GGA-PBEsol gives Ba2 H2 Se3 Te1 Y2 (Fmmm) a heat of formation of -1.48 eV atom⁻¹.
HSE gives Ga2Al5N7 (Imm2) (remark: doubtful: it includes the strain energy of another functional's geometry) a heat of formation of -1.22 eV atom⁻¹.
GGA-PBEsol gives Ba1 Ni1 O2 (Cmcm) a heat of formation of -1.88 eV atom⁻¹.
r²SCAN gives Pb5 S3 Se3 Sn1 (P3m1) a heat of formation of -0.63 eV atom⁻¹.
r²SCAN predicts that Sc4 Se3 Si1 (I4/mmm) has a heat of formation of -1.64 eV atom⁻¹.
r²SCAN gives Cr2 La1 P2 (I4/mmm) (remark: doubtful) a heat of formation of -0.86 eV atom⁻¹.
GGA-PBEsol gives Ag2 Cu4 Pt1 (R3m) a heat of formation of 0.03 eV atom⁻¹.
OFR2 gives B1 La1 Pt3 (P4mm) (remark: doubtful: it includes the strain energy of another functional's geometry) a heat of formation of -0.95 eV atom⁻¹.
MS-B86bl gives AlB2-type zirconium boride (P6/mmm) (remark: doubtful: it includes the strain energy of another functional's geometry) a heat of formation of -1.04 eV atom⁻¹. When it is measured, the formation enthalpy is -322.6 kJ/mol (single crystal, 298.15 K, recommended value).
GGA-PBEsol gives Hg1 S2 Tl4 (P-1) (remark: doubtful: it relaxed to a cell whose proportions differ from the given one's by over 8%) a heat of formation of -0.23 eV atom⁻¹.
SevenNet-0 (machine-learned potential) predicts that BiGaO3 (Pnma) has a heat of formation of -1.52 eV atom⁻¹.
PET-OMat-S (machine-learned potential) gives Be1 Hg3 S3 Te1 (Amm2) a heat of formation of -0.25 eV atom⁻¹.
r²SCAN+D3(BJ) gives a 2D slab of ordered Hf0.5Zr0.25Ti0.25Se2 (C2/m) (1-layer) a heat of formation of -1.39 eV atom⁻¹.
GGA-PBEsol gives Ba2 Ca1 Ga4 Mg1 Pt4 (C2/m) a heat of formation of -0.77 eV atom⁻¹.
MACE-MPA-0 (machine-learned potential) gives Al1 Ge2 In1 O8 Sr1 (P3) a heat of formation of -2.28 eV atom⁻¹.
r²SCAN+SOC gives Ga5 La4 Y1 (P4/mmm) a heat of formation of -0.64 eV atom⁻¹.
PET-OMat-S (machine-learned potential) predicts that Co1 Ge4 Hf1 Pd5 (Amm2) has a heat of formation of -0.49 eV atom⁻¹.
PET-MAD-S 1.6 (machine-learned potential) gives Mo3PtSeS3Te4 (R3m) a heat of formation of -0.55 eV atom⁻¹.
MACE-MPA-0 (machine-learned potential) predicts that ordered FeNi6Al0.5Ga0.5 (I4/mmm) has a heat of formation of -0.23 eV atom⁻¹.
r²SCAN gives Fe1 S4 V2 (Pm) a heat of formation of -0.86 eV atom⁻¹.
LDA gives Mg5 O6 Zn1 (P-4m2) (remark: doubtful: it includes the strain energy of another functional's geometry) a heat of formation of -2.64 eV atom⁻¹.
vdW-DF-cx predicts that a 2D slab of Hf1 S6 Ta1 Zr1 (P312) (1-layer) (remark: doubtful: it includes the strain energy of another functional's geometry) has a heat of formation of -1.49 eV atom⁻¹.
r²SCAN predicts that Mg2 O7 Zn5 (Immm) has a heat of formation of -1.94 eV atom⁻¹.
OFR2 predicts that Sc2Mo2BC2 (P1) (remark: doubtful: it includes the strain energy of another functional's geometry) has a heat of formation of -0.45 eV atom⁻¹.
SevenNet-l3i5 (machine-learned potential) gives I2 Rb1 Tl1 (R-3m) a heat of formation of -1.19 eV atom⁻¹.
LDA predicts that ordered Mg0.25Zn0.75O (P2_1/m) (remark: doubtful: it includes the strain energy of another functional's geometry) has a heat of formation of -1.99 eV atom⁻¹.
r²SCAN gives ordered Au2C3Se2.5S0.5 (P1) (remark: doubtful: it includes the strain energy of another functional's geometry) a heat of formation of 0.16 eV atom⁻¹.
r²SCAN predicts that Co5 Ni1 Pd2 (R3m) has a heat of formation of 0.07 eV atom⁻¹.
r²SCAN gives CrSi2 (Fddd) a heat of formation of -0.19 eV atom⁻¹. In the lab, CrSi2 (C40, P6222) shows a formation enthalpy of -100.4 kJ/mol (298 K).
HSE gives ordered Cs0.5Rb0.5NaSe0.75S0.25 (I4mm) a heat of formation of -1.18 eV atom⁻¹.
r²SCAN+rVV10 gives Br4 Cl2 Ni1 Rb2 (I4/mmm) a heat of formation of -1.39 eV atom⁻¹.
mBEEF predicts that ordered Rb0.5K0.5ClF6 (R-3) (remark: doubtful: it includes the strain energy of another functional's geometry) has a heat of formation of -1.27 eV atom⁻¹.